First-principles data

Task: estimate the OFR2 result for the neutral point defect $\mathrm{C_{Si}}$ (site 3 of 3) in C3 Si2 Zr1 in Pmm2 (24 atoms per supercell, pure elements as reference) (remark: doubtful: it includes the strain energy of another functional's geometry).
Answer: formation energy 4.70 eV

Q: What does HSE give for Ti3Ag in P4/nmm?
A: The density of states within about 0.4 eV of the Fermi energy is 0.780 states/eV per atom.